Simulation summary

[DFT (PBEsol)] BC8 Ge: D(E) averaged from about 0.2 eV below to about 0.2 eV above E_F = 0.193 states/eV per atom
[LAK] AlGaSb₂ (P-4m2, No. 115): energy relative to the composition-weighted average of GaSb and AlSb in their F-43m forms = 2.484 meV/atom
[PET-MAD-S 1.6+D3(BJ) (machine-learned potential)] Ti₃SnSi₄S₁₆ (I-4m2, No. 119): largest normal-mode wavenumber at the simulation cell's Brillouin-zone center = 597.1 cm-1
[WC] InSn (C2/m), (010) surface, 8.5 Å film (remark: doubtful: it includes the strain energy of another functional's geometry): surface energy σ = 0.5 J/m2
[DFT-LDA] RuIr (R-3m, No. 166): calculated band-gap energy = 0.0 eV
[DFT-LDA] C54 TiGe2 (Fddd), (010) surface, 10.8 Å film (remark: doubtful: it includes the strain energy of another functional's geometry): surface energy σ = 1.6 J/m2
[DFT (PBEsol)] InGa₅P₆ (Cm, No. 8), neutral In on the P site (In_{P}) (site 1 of 4), 36-atom cell, from the pure elements: defect formation enthalpy ΔH_f = 3.1 eV
[DFT (PBE)] Sc₃In₂N₅ (C2/m, No. 12), In-site Pb (Pb_{In}), 1 in 6: lattice parameter a = 10.35 Å, unit-cell parameter b = 4.609 Å, lattice parameter c = 7.327 Å, mean dopant–neighbour distance over the 6 closest atoms = 2.425 Å, relative change in mean atomic volume = 2.022 %